Crystal & Case & Method & Remark & Initial-state contribution to the O 1s binding energy shift from the average over O atoms in the defect-free film [eV] & Initial-state oxygen 1s core-electron binding energy minus that of the same atom without the defect [eV] \\
\hline
In$_{2}$O$_{3}$ in the amorphous state & O atom (bonded to 4 In; 3.89 Å from the defect) at an O vacancy holding one H (charge +1; as H on metal; the missing O was bonded to 4 In; nearest metals In at 1.9 Å, In at 2.2 Å, In at 2.2 Å, In at 2.7 Å and In at 3.4 Å) & r2SCAN & not checked against measurements; a learned potential made the glass; without the cell's charged background, about 0.2 eV higher per unit of positive charge; with the core hole its sign may differ & -0.28 & -0.03 \\